[PBEsol ΔSCF on r2SCAN+rVV10 geometries] amorphous HfO2 with 6.7 F per nm², surface Hf atom (bonded to 3 O and 3 F, and to Cl of the adsorbate; 2.7 Å below the adsorbate-free surface's top heavy atom) beside reacted Si2Cl6 (split into Cl5FSi2 (with F from the slab, on Hf) and Cl (on Hf)), coverage 0.84 per nm² (remark: its lab check passed, but had no case like this; one small patch, and a learned potential made the glass; the surface is metastable, as it has a lower form; other products may be lower; less sure for a transition metal in a compound): Hf 4f7/2 binding energy shift relative to the substrate peak = 0.79 eV